Pt<sub>9</sub>CrSc<sub>2</sub> [P4/mmm], Mn dopant on a Sc site (MnSc), 1-in-4 replacement | r2SCAN+rVV10 (remark: doubtful: it includes the strain energy of another functional's geometry) | substitution energy 2.44 eV